First-principles data

Q: What does ωB97X-D3(BJ) give for gaseous InCp3⁻ (doublet, rearranged, anion of: tris(cyclopentadienyl)indium)?
A: The shortest In–C distance is 2.368 Å.